crystal & theory & remark & ΔEr (each adsorbed species calculated separately) [eV] \\
\hline
CH₂CH* → CH₂C* + H* on Co/Si-terminated CoSi₂(110) & r2SCAN+rVV10//rev-vdW-DF2 & not checked against measurements & 0.72 \\